First-principles data

## RbKCdS2 in I-4m2
PET-OMat-S (machine-learned potential) results
frequency of the lowest Γ-point optical mode (negative values denote imaginary frequencies): -48.84 1/cm

## Fe2Pd3Cu in P4/mmm
DFT (PBEsol) results
polycrystalline transverse sound velocity: 2.681 km s⁻¹
Debye temperature (elastic): 379.0 K

## Mg6TeS5 in Cm
DFT (PBEsol) results
enthalpy of formation: -1.30 eV/atom

## Hf2Sn in I4/mcm
OFR2 results
cell volume per atom: 21.6 Å³/atom

## SnTiS2Se2 in P3m1
DFT-LDA results
enthalpy of formation: -0.82 eV/atom

## Mo4Pt in R-3m
r2SCAN meta-GGA results
D_calc: 12.31 g/cc
average nearest-neighbour interatomic distance: 2.597 angstrom
length of lattice vector a: 4.469 angstrom
c-axis length: 13.54 angstrom
average Mo-site bond length (14 nearest neighbors): 2.912 angstrom

## V2W in I4/mmm, in the Nb2W lattice
r2SCAN+rVV10 results
density of states N(E) averaged over approximately EF ± 0.2 eV: 1.473 states/eV per atom
mean carrier speed at the Fermi energy: 3.028 10⁵ m/s

## CsRb2BiF6 in R3
PET-MAD-S 1.6 (machine-learned potential) results
frequency of the lowest Γ-point optical mode (negative values denote imaginary frequencies): 60.76 1/cm

## DyRuSi3 in I4mm
MACE-MPA-0 (machine-learned potential) results
remark: without LO-TO splitting
highest optical phonon frequency at Γ: 390 1/cm

## Rb2PdCuF6 in Fm-3m
r2SCAN meta-GGA results
total magnetic moment per atom: 0.10 μ_B/atom

## K2SrZn2S4 in C2/m
HSE06 hybrid DFT results
calculated minimum direct energy gap: 3.263 eV

## CaHfGeO5 in C2/c, +3% (001) biaxial strain, out-of-plane dimension fixed
DFT (PBEsol) results
ε(0): 22.3

## mercury selenide (HgSe) in R3m, in the CdSe lattice
HSE06 hybrid DFT results
calculated bandgap: 0.00 eV
measured: unstrained HgSe (F-43m): band gap 0.0 eV (zero-gap material)

## Y2Sc2AlN5 in Immm
HSE06 hybrid DFT results
calculated bandgap: 1.33 eV

## ZrGe2S2Se4 in C2, in the ZrHf2S2Se4 lattice
rVV10 results
average nearest-neighbour interatomic distance: 2.566 angstrom
average Ge-site bond length (6 nearest neighbors): 2.606 angstrom

## VCu3 in Pm-3m, on the lattice of VIr3
DFT (PBEsol) results
total magnetic moment per atom: 0.77 μ_B/atom

## rock-salt GaN in Fm-3m, +2% uniaxial strain along [001], other dimensions held
r2SCAN meta-GGA results
calculated minimum direct energy gap: 2.963 eV
measured: unstrained GaN (2H, P63mc): band gap 3.39 eV (direct)

## Sn5Ge4Si in Imm2
r2SCAN+SOC results
density of states N(E) averaged over approximately EF ± 0.2 eV: 0.049 states/eV per atom

## V2PdSi2 in Immm
r2SCAN+SOC results
density of states N(E) averaged over approximately EF ± 0.2 eV: 0.583 states/eV per atom

## A15 Ta3Sn, -1.5% axial strain in the [111] direction
r2SCAN meta-GGA results
remark: doubtful: the k-mesh, or the interpolation on it, may be too coarse
average transverse strain: 0.754 %

## zinc-blende CdS in F-43m, +4.5% shear strain between [001] and [110]
r2SCAN meta-GGA results
energy relative to the unstrained structure: 4.144 meV atom⁻¹
shear stress τ: 1.163 GPa

## GaPbO3 in P-31m, on the lattice of AlPbO3
PBE0-1/3+SOC results
calculated bandgap: 3.06 eV

## Zr2ZnAgIn2 in P-6m2
r2SCAN meta-GGA results
density of states N(E) averaged over approximately EF ± 0.4 eV: 0.510 states/eV per atom
highest phonon frequency at q = 0 for the cell used in the calculation: 213.9 1/cm

## LaCu2Al3 in P6/mmm
DFT (PBEsol) results
elastic stiffness c33: 183.2 GPa
elastic stiffness c44: 77.43 GPa
Poisson's ratio (Hill): 0.248
longitudinal sound velocity vl (polycrystalline): 5.680 km s⁻¹
polycrystalline transverse sound velocity: 3.286 km s⁻¹
Debye temperature (elastic): 420.0 K

## LaCoSi3 in I4mm
LAK results
density of states N(E) averaged over approximately EF ± 0.2 eV: 0.362 states/eV per atom

## IrNiSn4 in P4/mmm
DFT (PBEsol) results
enthalpy of formation: -0.27 eV/atom

## TiSiC2 in P-4m2
r2SCAN meta-GGA results
cell volume per atom: 11.8 Å³/atom

## NbW2RuC4 in Cmm2
r2SCAN+SOC results
cell volume per atom: 10.5 Å³/atom

## matlockite-type gadolinium oxychloride
TASK results
largest on-site spin moment: 6.757 μB

## Zr2VFe3 in R-3m, at 16 gigapascals
HSE06 hybrid DFT results
remark: doubtful
density of states N(E) averaged over approximately EF ± 0.2 eV: 0.463 states/eV per atom
spin polarization P close to the Fermi level: 22.16 %
largest on-site spin moment: 2.630 μB

## YBO2Se in Cmc21
AM05 results
remark: doubtful
hole eff. mass (directional harmonic avg.): 0.701 m0

## Ba2CoAuN in P4/mmm
HLE17 results
density of states N(E) averaged over approximately EF ± 0.2 eV: 0.504 states/eV per atom